First-principles data

an O vacancy with added NH near the interface of amorphous HfO2 on amorphous In2O3, 2.0 Å into the amorphous HfO2 from interface 1; hybrid DFT (HSE06) (remark: one site in one model; shallow levels aren't counted; the passivant doesn't stay bonded at the defect; includes a wider rearrangement of the stack); equilibrium charge state for E_F = E_VBM of a-In2O3 4 e; most stable charge state when E_F lies at the CBM of a-In2O3 0.00 e